Calculated properties

Crystal & Symmetry & System & Functional & Result \\
\hline
cubic iron monosilicide & Pm-3m, cubic & double counting: fixed, bands: r2scan, kelvin: 600 & r²SCAN+DMFT at 600 K with a fixed double counting & resistivity's change with a tenth of the assumed scattering rate 87 % \\
orthorhombic Pd₂Co & Immm, orthorhombic & - & r²SCAN+DMFT at 600 K with a fixed double counting & resistivity's change with a tenth of the assumed scattering rate 17 %; paramagnet's power factor at 600 K by DMFT 2.6 μW/(cm K²); paramagnet's electronic thermal conductivity at 600 K by DMFT 23.8 W/(m K) \\